Crystal & System & Functional & Remark & Adsorbate-induced VL shift vs. the surface before adsorption [eV] \\
\hline
dehydrated amorphous SiO$_{2}$ with strained, exposed Si sites and 1.4 free OH/nm² & intact adsorbed BuNH2, coverage 0.69 × 10¹⁴ cm⁻² & r²SCAN on r²SCAN+rVV10 geometries & one small patch, and a learned potential made the glass; the surface is metastable, as it has a lower form & -1.04 \\
hydroxylated alpha-phase Al$_{2}$O$_{3}$ (0001) with 15.3 × 10¹⁴ bridging OH groups per cm² & adsorbed product of the step O-Hf(NEtMe)3* + H2O → O-Hf(NEtMe)2(OH)* + HNEtMe (earlier: Hf(NEtMe)4 binds at O-H and loses NEtMe as HNEtMe), coverage 0.73 × 10¹⁴ cm⁻² & r²SCAN on r²SCAN+rVV10 geometries & the product may have lower forms & 0.49 \\